## tetragonal P42/nmc Hf₀.₅Zr₀.₅O₂ co-doped with Al on 3.12% of cation sites and H on 1.56% of anion sites, stress-free, Zr₁₆Hf₁₅AlO₆₃H SQS supercell, one configuration
GGA-PBEsol results
remark: not checked against measurements; the cell is held, and may deform if free
direction-averaged optical permittivity: 5.35